Compound; Symmetry; Case; Theory; Computed widest gap in the density of states around E_F [eV]; Computed E_gap (HOMO-LUMO) [eV]
monoclinic Al₂PSb; No. 8; As substitutional on Sb (site 1 of 3), 16.7% As substitution; DFT (PBEsol); 0.732; 0.732